With r2SCAN with independent particles and HSE06's gap, where absorption reaches 1 per μm, we obtain for Ba₃SeSi₄ in Pnma (gap: HSE06, wavelength: 589, thickness: 500) (remark: by direct transitions alone, 0.12 eV above the indirect gap) a photon energy at which the absorption coefficient reaches 1 μm⁻¹ of 2.02 eV. With r2SCAN with independent particles and HSE06's gap, where absorption reaches 1 per μm, we obtain for Be₄N₄W in P3m1 (gap: HSE06, wavelength: 589, thickness: 500) (remark: 0.70 eV above the gap) a photon energy at which the absorption coefficient reaches 1 μm⁻¹ of 1.95 eV. Calculations on MgZnAl4O8 in R-3m (gap: G0W0, wavelength: 193, thickness: 500) with r2SCAN with independent particles and G0W0's gap, where absorption reaches 1 per μm yield a photon energy at which the absorption coefficient reaches 1 μm⁻¹ of 7.62 eV. Calculations on PdGe11O24 in C2 (gap: own, wavelength: 589, thickness: 500) with r2SCAN with independent particles and r2SCANh's gap, where absorption reaches 1 per μm (remark: by direct transitions alone, 0.12 eV above the indirect gap) yield a photon energy at which the absorption coefficient reaches 1 μm⁻¹ of 3.37 eV. With r2SCAN+rVV10 with independent particles and HSE06's gap, where absorption reaches 1 per μm, we obtain for KPZn in P6₃/mmc (gap: HSE06, wavelength: 589, thickness: 500) a photon energy at which the absorption coefficient reaches 1 μm⁻¹ of 1.81 eV. Calculations on Ag₃₁CuO₃₂S₈Te₈ in R3 (gap: HSE06, wavelength: 589, thickness: 500) with r2SCAN with independent particles and HSE06's gap, where absorption reaches 1 per μm (remark: 0.69 eV above the gap) yield a photon energy at which the absorption coefficient reaches 1 μm⁻¹ of 2.39 eV. Calculations on Ge₂O₇Sc₂ in Fd3̄m (gap: HSE06, wavelength: 589, thickness: 500) with r2SCAN with independent particles and HSE06's gap, where absorption reaches 1 per μm (remark: by direct transitions alone, 0.11 eV above the indirect gap) yield a photon energy at which the absorption coefficient reaches 1 μm⁻¹ of 5.71 eV. With r2SCAN with independent particles and HSE06's gap, where absorption reaches 1 per μm, we obtain for O₄ThTi in I4₁/a (gap: HSE06, wavelength: 589, thickness: 500) (remark: by direct transitions alone, 0.11 eV above the indirect gap) a photon energy at which the absorption coefficient reaches 1 μm⁻¹ of 5.55 eV.